Simulation summary

CH8N4O4S [P-1, triclinic], at 1.5 GPa
functional: optB88-vdW
remark: doubtful
mean electron mass: 5.11 electron masses

C8H4N2Se2 [P2_1/c, monoclinic]
functional: LDA
remark: doubtful: it includes the strain energy of another functional's geometry
energy of formation: 0.13 eV per atom

MgLa2ZrO6 [R-3, rhombohedral]
functional: GAM
remark: doubtful
mean electron mass: 8.14 electron masses

Nb2V3Mo [R-3m, rhombohedral], -3% (0001) biaxial strain
functional: GGA-PBEsol
volume: 14.8 Å³ per atom